Computed values

Q: What does r2SCAN meta-GGA give for substitutional Mn on Ru sites at the Σ3 (111)[1-10] STGB in CsCl-structured RuAl (6.49 solute atoms per nm²)?
A: The minimum Mn-Ru internuclear distance is 2.32 Å, the minimum Mn-Al internuclear distance is 2.59 Å, the Bader partial charge on the Mn solute is 0.01 e, the solute-induced expansion normal to the boundary (relative to the clean boundary) is 0.01 Å and the m_Mn, magnetic moment of the Mn solute is 3.24 μB.